formula; space group; system; method; result
(010)-oriented orthorhombic IrAsS surface; No. 29; -; r2SCAN meta-GGA; γ_surf 1.12 J/m²
monoclinic NaCuO2; No. 12; temperature: 300, grain: 20; r²SCAN+U; "largest principal value of the r2SCAN+U BTE lattice thermal conductivity tensor at 300 K 39.81 W m⁻¹ K⁻¹; κl,avg (300 K, isotopically pure, BTE, r²SCAN+U) 18.63 W m⁻¹ K⁻¹; Γ_4ph/Γ_total of heat-carrying phonons at 300 K (r2SCAN+U, BTE) 13.7 %; MFP above which phonons contribute half of κL at 300 K from the Boltzmann transport equation with r²SCAN+U 24.7 nm; r2SCAN+U phonon thermal conductivity in the a direction at 300 K from Boltzmann transport theory 6.28 W m⁻¹ K⁻¹; b-axis κL at 300 K from the phonon BTE with r2SCAN+U 39.81 W m⁻¹ K⁻¹"